1. C2 Ge1 Si1 [P-6m2], +1% uniaxial strain along [11-20], other dimensions held: r2SCAN+D3(BJ) (remark: without LO-TO splitting) top zone-centre optical mode 922 cm⁻¹
2. Cu1 Ga1 Hg2 S1 Se3 [P1]: DFT-r2SCAN heat of formation -0.43 eV per atom
3. Be1 Cd2 S2 Se2 Zn1 [Pm]: MS0 me* 0.18 m₀
4. Hg1 K1 Li1 Te2 [I-4m2]: DFT-HSE06 me* 0.14 m₀
5. Bi1 Cl3 F1 Rb1 [Cm]: DFT-r2SCAN V/N 30.6 Å³ per atom
6. CrSi2-type TaGe2: DFT-HSE06 density of states within about 0.4 eV of the Fermi energy 0.263 states/eV per atom
7. Ge3 Si7 [I-4m2]: DFT-HSE06 heat of formation 0.01 eV per atom
8. Al1 Ga1 In2 N4 [R3m]: evGW0@PBEsol calculated E_gap 1.30 eV